Calculations on NiCuZr4 in #97 with r2SCAN meta-GGA yield a heat of formation of -0.21 eV atom⁻¹.
With rev-vdW-DF2, we obtain for RuSe4 in #12 (+1.5% biaxial strain in the (001) plane) a cell volume per atom of 21.7 Å³ per atom.